1. Al$_8$ZnNi$_6$ in R$\bar{3}$, cadmium substituting for aluminum (11-fold site), 1 in 16: r2SCAN+rVV10 substitution energy E$_{sub}$ 1.53 eV
2. Ga$_4$CuRh$_3$ in C2/m, cobalt substituting for rhodium (12-fold site), 1 in 12: HSE06 substitution energy E$_{sub}$ 1.68 eV
3. Al$_2$MgTe$_4$ in C2: r²SCAN directional harmonic mean hole mass ⟨1/m$_h$*⟩⁻¹ 0.434 m0
4. RuMnTa$_2$ in P4/mmm, (1 1 0)-oriented surface, 6.5 Å film: LDA (VWN) density of states N(E) averaged over approximately E$_F$ ± 0.2 eV 0.841 states/eV per atom, highest spin moment of any atom 0.000 μ_B
5. Bi$_4$Sb$_2$Se$_4$S$_2$Te$_3$ in P$\bar{1}$: HSE06+D3 effective mass of electrons 0.16 m0
6. Sr$_3$GeN$_3$ in R$\bar{3}$: PBEsol (remark: doubtful: the gap is so narrow that the bands may be inverted) directional harmonic mean hole mass ⟨1/m$_h$*⟩⁻¹ 0.994 m0
7. BiHg$_6$Ag$_2$SbO$_{12}$ in R$\bar{3}$: PBEsol bulk modulus 54 GPa
8. Ga$_2$PtIrBa in P4/nmm: HSE06 density of states N(E) averaged over approximately E$_F$ ± 0.2 eV 0.351 states/eV per atom
9. FeSc$_5$ in C2/m, (1 1 0)-oriented surface, 12.2 Å film: HSE06 (remark: doubtful: it includes the strain energy of another functional's geometry) surface energy γ 1.74 J/m²
10. Nb$_4$BSi in P4/mcc, (1 0 1)-oriented surface, 3.8 Å film: PBEsol density of states N(E) averaged over approximately E$_F$ ± 0.2 eV 0.784 states/eV per atom
11. SnGaBiTe in R3m, atomically thin sheet, 2 layers: r2SCAN+D3(BJ) mean nearest-neighbour (NN) spacing 2.703 Å, thickness between the outermost atoms 13.78 Å, mean interlayer spacing ⟨d⟩ 8.562 Å
12. RhSnTe in P21/c, (100) surface, 11.8 Å film: PBEsol E$_{vac}$ − E$_F$ 4.85 eV
13. ScIrCoGa in F-43m, (110) surface, 10.7 Å film: BEEF-vdW (remark: doubtful: it includes the strain energy of another functional's geometry) surface energy γ 1.72 J/m²
14. YbFe4Ge2 in P42/mnm: HSE06 (remark: doubtful: it includes the strain energy of another functional's geometry) E$_f$ 0.07 eV per atom
15. SnHf$_2$Se$_6$ in P$\bar{3}$1m, atomically thin sheet, 3 layers: TASK theoretical lowest direct bandgap 1.377 eV
16. ZnHg$_6$CdS$_8$ in P$\bar{4}$2m, neutral sulfur vacancy (next to 3 Hg and 1 Zn), 32-atom cell, from the pure elements: r²SCAN formation energy 1.66 eV
17. SrCa2PdAl3Ge2 in Amm2: LDA average volume per atom 20.2 A^3/atom
18. Pt3Cu2 in P-3m1, (10-10) surface, 7.0 Å film: r²SCAN surface energy γ 2.15 J/m²
19. Ga$_3$ZnLa in P2$_1$/m: r²SCAN bulk modulus 71 GPa
20. PdTiGe in P31m, chromium substituting for titanium, 1 in 9: PBEsol density of states N(E) averaged over approximately E$_F$ ± 0.4 eV 0.672 states/eV per atom, spin polarisation near the Fermi level 6.04 %, M$_{tot}$ per cell 1.85 μ_B, highest spin moment of any atom 2.844 μ_B
21. diindium trisulfide (In$_2$S$_3$) in R$\bar{3}$c, bromine substituting for sulfur, 1 in 18: r2SCAN+D3(BJ) substitution energy E$_{sub}$ 0.53 eV
22. Y4CuIn in P21/m, (100) surface, 10.4 Å film: PET-MAD-S 1.6 (machine-learned potential) surface energy γ 1.03 J/m²
23. Cd3Hg2Se5 in Cm, Ag substituting for Cd (site 2 of 2), 1 in 9: SCAN+rVV10 (remark: doubtful: it includes the strain energy of another functional's geometry) substitution energy E$_{sub}$ 1.71 eV
24. Mn$_2$MgP$_2$O$_8$F$_2$ in P1, neutral fluorine vacancy (next to 2 Mn), 30-atom cell, from the pure elements: r²SCAN (remark: doubtful: the cell isn't fully relaxed) formation energy 3.58 eV
25. Cd$_2$BeSeTe$_2$ in Imm2: r²SCAN E$_f$ -0.54 eV per atom
26. Sn$_3$AlZn$_4$Ba$_2$ in P$\bar{4}$m2, neutral tin on the zinc site (site 1 of 3), 30-atom cell: HSE06 density of states N(E) averaged over approximately E$_F$ ± 0.4 eV 0.237 states/eV per atom
27. PtRhScMg in F$\bar{4}$3m, neutral platinum vacancy, 32-atom cell: HSE06 density of states N(E) averaged over approximately E$_F$ ± 0.4 eV 0.358 states/eV per atom
28. Fe$_9$O$_{10}$ in P$\bar{1}$, neutral oxygen vacancy (site 4 of 5), 38-atom cell, Fe-rich: r2SCAN+rVV10 (remark: not the ground state; doubtful: it includes the strain energy of another functional's geometry) formation energy 0.80 eV
29. TaPtCuZn in F-43m, (110) surface, 4.3 Å film: r²SCAN surface energy γ 1.83 J/m²
30. InBP$_2$ in R3m, (11$\bar{2}$0)-oriented surface, 9.1 Å film: PET-MAD-S 1.6 (machine-learned potential) surface energy γ 0.14 J/m²
31. TiSnPt2S8 in P2/m, neutral Sn-on-S antisite (site 4 of 4), 24-atom cell: r2SCAN+rVV10 mean radial displacement of the defect's first coordination shell (positive outward) -0.032 Å, largest displacement of a host atom 0.198 Å
32. KClF6 in R-3: HSE06 theoretical largest gap near E$_F$ 4.437 eV, theoretical energy gap between occupied and unoccupied states 4.437 eV